crystal & symmetry & case & method & remark & net spin moment of the cell [μB] & largest spin moment on one atom [μB] \\
\hline
24R-carborundum & - & In substitutional on Si (site 6 of 8), with 12.5% indium & LDA & doubtful & 0.210 & 0.099 \\
trigonal zinc indium telluride Zn$_{3}$In$_{2}$Te$_{6}$ & P3m1 & Ge substitutional on In (4-fold site), 1/6 substitution & r2SCAN & doubtful: the moment doesn't fit the electron count, so bands are partly filled on this k-mesh & 0.556 & 0.049 \\